{"formula": "As1 Hg1 Li1 S4", "sg": "I-4", "xc": "r²SCAN+rVV10", "ρ [g cm⁻³]": 4.40, "energy relative to competing phases [meV/atom]": 54, "cohesive energy per atom [eV atom⁻¹]": 2.96}
{"formula": "Au1 In1 Te4 Zn2", "sg": "Pmn21", "xc": "DFT-HSE06", "calculated lowest direct bandgap [eV]": 1.05}
{"formula": "Be1 Mg4 O25 Si10", "sg": "P2/c", "xc": "DFT-r2SCAN", "remark": "without LO-TO splitting", "highest-frequency Γ mode without LO–TO splitting [cm^-1]": 1184}
{"formula": "Mo8BS16Cl3", "sg": "R32", "xc": "r²SCAN+rVV10", "ρ [g cm⁻³]": 4.19, "energy relative to competing phases [meV/atom]": 9, "cohesive energy per atom [eV atom⁻¹]": 4.85}